{"formula": "Ba2GeAs2", "sg": "P21/c", "xc": "r²SCAN+rVV10", "density [g/cm³]": 5.29, "energy above competing phases [meV/atom]": -23, "cohesive energy [eV/atom]": 4.04}
{"formula": "Ni2ZrAl", "sg": "Fm-3m", "case": "neutral Ni vacancy", "xc": "r²SCAN with the RPA's correction", "energy of a vacancy of Ni with the RPA's correction [eV]": 0.80}
{"formula": "LiSH(001)", "sg": "Pcca", "xc": "r²SCAN+rVV10", "surface energy [J/m2]": 0.38}
{"formula": "CdZr₃O", "sg": "Cmcm", "xc": "r2SCAN", "density [g/cm³]": 7.33, "energy above competing phases [meV/atom]": 29, "cohesive energy [eV/atom]": 5.42, "states at Fermi level [per eV per atom]": 0.55}
{"formula": "NiAs-type MnSb", "xc": "r2SCAN", "energy of formation [eV/atom]": -0.23, "experiment": "formation enthalpy -27.2 kJ/mol (hexagonal, 298 K)"}
{"formula": "Ti₂CoSe₄", "sg": "C2/m", "xc": "r2SCAN", "net moment [μB/atom]": 0.00}
{"formula": "Mn7ZnN2", "sg": "P4/mmm", "xc": "r2SCAN", "net moment [μB/atom]": 1.16}
{"formula": "Al₂Pt₃Nd", "sg": "P6/mmm", "xc": "r2SCAN", "volume [Å³/atom]": 17.8}
{"formula": "Bi16Sc15MoO48", "sg": "R3", "xc": "r2SCAN", "density [g/cm³]": 7.36, "energy above competing phases [meV/atom]": 54, "cohesive energy [eV/atom]": 5.46}
{"formula": "Sn₄Cu₄La₃", "sg": "Immm", "xc": "r2SCAN", "density [g/cm³]": 7.55, "energy above competing phases [meV/atom]": 7, "cohesive energy [eV/atom]": 4.26, "states at Fermi level [per eV per atom]": 0.25}
{"formula": "In₂Cd₃Se₆", "sg": "R3", "xc": "derived from HSE06, and from the study of doping limits (r²SCAN+rVV10, against HSE06's band edges)", "span between the two doping limits [eV]": 0.87}
{"formula": "Rh₂LiGe(331)", "sg": "Fm3̄m", "xc": "r2SCAN", "work function [eV]": 3.92}
{"formula": "Bi₁₅O₂₄B", "sg": "P1", "xc": "r²SCANh", "theoretical band gap with spin-orbit coupling [eV]": 3.37, "density [g/cm³]": 8.07, "energy above competing phases [meV/atom]": 31}
{"formula": "Pb₃GeTe₄(100)", "sg": "Pm3̄m", "xc": "band alignment in G0W0 (on r²SCAN's bands)", "remark": "from the mean of two faces 0.6 eV apart; the crystal distorts in a learned potential", "ionisation energy by G0W0 [eV]": 4.96, "electron affinity by G0W0 at the most stable face [eV]": 4.22}
{"formula": "ZnErAsO(102)", "sg": "P4/nmm", "xc": "r2SCAN", "remark": "4f levels left out", "ionization energy [eV]": 3.88}
{"formula": "C15 V₂Ta(311)", "xc": "LDA", "work function [eV]": 4.30}